Simulation summary

Crystal  Symmetry  System  Method  Remark  Result
Zr-Fe-In compound Zr<sub>2</sub>FeIn<sub>3</sub>  P6<sub>3</sub>/mmc, #194  -  MACE-MPA-0 (machine-learned potential)  not the ground state  modulus of rigidity (Hill average) 47.55 GPa; VRH Young's modulus 120.7 GPa; elastic constant C<sub>11</sub> 137.1 GPa; elastic constant C<sub>12</sub> 55.68 GPa; elastic constant C<sub>13</sub> 59.95 GPa; elastic constant C<sub>33</sub> 164.2 GPa
Al<sub>5</sub>InAs<sub>3</sub>P<sub>3</sub>  P3m1, #156  -  SOGGA11-X  -  cell volume per atom 22.6 A^3/atom
calcium phosphide (Ca<sub>3</sub>P<sub>2</sub>)  P6<sub>3</sub>/mmc, #194  -  r2SCAN meta-GGA  -  reciprocal of the direction-averaged inverse hole effective mass 1.558 m0; median ħω of optical transitions 4.387 eV
hafnium zirconium nickel silicide (Hf<sub>2</sub>ZrNi<sub>4</sub>Si<sub>4</sub>)  Immm, #71  uniaxial [001] strain of +2%  MACE-MPA-0 (machine-learned potential)  -  energy difference ΔE with respect to the unstrained lattice 5.343 meV atom⁻¹; uniaxial stress σ (positive in tension) 5.916 GPa